First-principles data

crystal & symmetry & theory & worst-axis ρ0λ [×10⁻¹⁶ Ω m²] \\
\hline
SrHfRh₂ & P4/mmm, tetragonal & r2SCAN meta-GGA & 19.1 \\
Mg11Ni4In9 & Cmmm & r2SCAN meta-GGA & 13.9 \\